Calculated properties

At the PET-MAD-S 1.6 (machine-learned potential) level, wurtzite-derived Mg2SbN3 [#36] shows an average volume per atom of 13.6 Å3/atom.
According to DFT-r2SCAN, ordered MgGeAs1.5P0.5 [#5] has a ΔHf of -0.37 eV atom⁻¹.
At the optB88-vdW level, thallium bismuth diselenide [#160] (remark: without LO-TO splitting) shows a top zone-centre optical mode of 146 cm^-1.
At the PBEsol+DMFT level, MnIrTe [#216] shows a max. long-lived d moment (PM state) of 3.804 μB and a max. instantaneous d moment of 3.921 μB.